Calculated properties

cubic AlSb, temperature: 300 by Boltzmann equation in r²SCAN => mean lattice thermal conductivity in r2SCAN at 300 K 61.5 W/(m K), lattice thermal conductivity in its worst direction at 300 K by the Boltzmann equation in r2SCAN 61.50 W/(m K), ratio of the best direction's lattice thermal conductivity to the worst's at 300 K by the Boltzmann equation in r2SCAN 1.00, mean width of the phonons, as a share of their frequency, at 300 K by the Boltzmann equation in r2SCAN 0.17 %, share of the lattice thermal conductivity that is tunnelling between modes at 300 K by the Boltzmann equation in r2SCAN 0.41 % [measured: thermal conductivity = 0.57 W/(cm K) (cubic, 300 K)]
Ti6MnFe14Si7 (R3) by DFT (r2SCAN) (remark: the magnetic order is undecided) => largest atomic moment 2.71 μB, magnetisation 0.11 T, size of the spin polarisation at Fermi level 100 %, lead of parallel spins over the best other order 0.0 meV per magnetic atom
AlZrMn$_2$ (Fm-3m, cubic) by DFT (r2SCAN) => net moment 1.4 μB per atom
ZnPrCsS$_3$ (Cmcm, orthorhombic) by r²SCAN+rVV10 (remark: 4f levels left out) => calculated least direct gap 2.88 eV
MoTeO$_6$ (R-3, rhombohedral) by DFT (r2SCAN) => density 5.50 g/cm³, cohesive energy 4.56 eV/atom
CuMg3O4 (P4122) by r²SCAN+U+rVV10 => volume 9 Å³ per atom
Cu$_2$Pb$_4$Se$_5$ (C2/m, monoclinic) by DFT (r2SCAN) => volume 26 Å³ per atom
(001)-oriented ordered Mg$_{0.2}$Hg$_{0.8}$Se surface (I-4m2, tetragonal) by r²SCAN+rVV10 => surface energy 0.2 J/m²